Computed values

indium zinc oxide (amorphous, 1 In per 2 Zn), O atom (bonded to 1 In and 3 Zn; 3.41 Å from the defect) at an O vacancy (charge +2; the missing O was bonded to 2 In and 2 Zn; nearest metals Zn at 2.2 Å, In at 2.5 Å, In at 2.6 Å, Zn at 2.7 Å and Zn at 3.1 Å) / r2SCAN (remark: not checked against measurements; a learned potential made the glass; without the cell's charged background, about 0.2 eV higher per unit of positive charge; with the core hole its sign may differ) / initial-state contribution to the O 1s binding energy shift from the average over O atoms in the defect-free film 0.17 eV / initial-state contribution to the O 1s binding energy shift, referenced to the same atom with no defect present 0.24 eV
amorphous 1:3:2 indium-gallium-zinc oxide, O atom (bonded to 1 In, 1 Ga and 2 Zn; 3.62 Å from the defect) at an O vacancy holding two H (charge +2; as one H on metal and a hydroxyl; the missing O was bonded to 1 Ga and 3 Zn; nearest metals Zn at 1.8 Å, Zn at 1.9 Å, Ga at 2.2 Å, Zn at 2.9 Å and Ga at 3.3 Å) / r2SCAN (remark: not checked against measurements; a learned potential made the glass; without the cell's charged background, about 0.2 eV higher per unit of positive charge; with the core hole its sign may differ) / initial-state contribution to the O 1s binding energy shift from the average over O atoms in the defect-free film 0.33 eV / initial-state contribution to the O 1s binding energy shift, referenced to the same atom with no defect present 0.29 eV
amorphous Ga-Zn oxide (Ga:Zn = 5:1), O atom (bonded to 1 Ga and 2 Zn; 3.90 Å from the defect) at interstitial H (charge +1; as a hydroxyl; nearest metals Ga at 2.4 Å, Ga at 2.5 Å, Ga at 2.5 Å, Zn at 3.0 Å and Ga at 3.1 Å) / r2SCAN (remark: not checked against measurements; a learned potential made the glass; without the cell's charged background, about 0.2 eV higher per unit of positive charge; with the core hole its sign may differ) / initial-state contribution to the O 1s binding energy shift from the average over O atoms in the defect-free film -0.21 eV / initial-state contribution to the O 1s binding energy shift, referenced to the same atom with no defect present 0.03 eV
amorphous In2O3, O atom (bonded to 4 In; 3.05 Å from the defect) at interstitial H (charge -1; as H on metal; nearest metals In at 1.7 Å, In at 3.1 Å, In at 3.1 Å, In at 3.2 Å and In at 3.5 Å) / r2SCAN (remark: not checked against measurements; a learned potential made the glass; usually not the lowest form at this charge; includes a lasting rearrangement of the glass; without the cell's charged background, about 0.2 eV higher per unit of positive charge; with the core hole its sign may differ) / initial-state contribution to the O 1s binding energy shift from the average over O atoms in the defect-free film -0.05 eV / initial-state contribution to the O 1s binding energy shift, referenced to the same atom with no defect present 0.13 eV